DFT results

Task: estimate the HSE06@PBE result for the (11$\bar{2}$0) face of rhombohedral PbS$_2$Zn (space group R3m, rhombohedral) (slab thickness = 5.8 Å).
Answer: computed VBM–CBM gap 2.50 eV

Q: What does PBE0@PBE give for the (11$\bar{2}$0) face of rhombohedral Al$_2$AsSb (space group R3m, rhombohedral) (slab thickness = 4.2 Å)?
A: The computed VBM–CBM gap is 3.02 eV.